DD-RSH-CAM run on stibnite antimony(III) sulfide [Pnma], As substitutional on S (As_{S}), Wyckoff 4c, CN = 3 (Sb), d_avg = 2.72 Å finished: d_NN(As–S) at q = +5 = 2.24 Å, displacement of As from the lattice site in charge state +5 = 2.22 Å, d_NN(As–Sb) at q = -1 = 2.62 Å, displacement of As from the lattice site in charge state -1 = 0.20 Å
DD-RSH-CAM run on zincblende zinc(II) sulfide, As substitutional on Zn (As_{Zn}) finished: d_NN(As–S) at q = +3 = 2.19 Å, displacement of As from the lattice site in charge state +3 = 0.01 Å, d_NN(As–S) at q = +2 = 2.30 Å, displacement of As from the lattice site in charge state +2 = 0.05 Å, d_NN(As–S) at q = +1 = 2.36 Å, displacement of As from the lattice site in charge state +1 = 0.18 Å